Computed values

* amorphous InGaZnO4 (cooled at 270 K/ps), O atom (bonded to 1 Ga and 2 Zn at 1.82 to 1.97 Å), defect-free, quenched sample 2: r²SCAN (remark: such values missed their lab check; a learned potential made the glass) ¹⁷O QCC (C_Q) 4.43 MHz, EFG asymmetry parameter η 0.32